Computed values

## cubic Cu (copper) (Fm-3m, no. 225), (111) cleavage with V replacing Cu atoms at the fracture plane, V areal density 4.52 nm⁻², i.e. 1 per 4 in-plane primitive cells, uncharged cell, interlayer spacing 2.06 Å at the cut
DFT (r2SCAN) results
remark: not checked against measurements
change in the work of rigid separation from the pure host value, per vanadium atom: 0.19 eV
ideal cleavage strength (rigid separation): 23.1 GPa
relative change in cohesive strength (peak traction) vs. the pure crystal: 3.9 %